r²SCAN gives an O vacancy holding one H in amorphous In-Ga-Zn oxide (In:Ga:Zn = 2:1:1) (charge 0, with H bonded to Zn at 1.67 Å, In at 1.83 Å, and 2.32 Å from the nearest O) (remark: a learned potential made the glass) a Bader charge of H of -0.46 e. r²SCAN predicts that a H interstitial in vanadium aluminum carbide [No. 194] (another low-energy site, H with 1 Al and 3 V neighbors, 1.53 Å from the nearest ideal Al lattice position) has a Bader charge on H of -0.88 e and a V$_{Bader}$(H) of 5.6 Å3. r²SCAN gives diffusion of interstitial H in ruthenium oxide [No. 136] (H at the maximum of the energy profile for [001] diffusion, neighboring 2 O) (remark: run without spin, though r2SCAN would give the crystal moments) a Bader charge on H of 0.61 e and a V$_{Bader}$(H) of 1.1 Å3. r²SCAN gives diffusion of interstitial H in trinickel aluminide [No. 221] (highest-energy TS for 3D migration, H coordination: 2 Ni + 1 Al) (remark: run without spin, though r2SCAN would give the crystal moments) a Bader charge on H of -0.43 e and a V$_{Bader}$(H) of 3.5 Å3.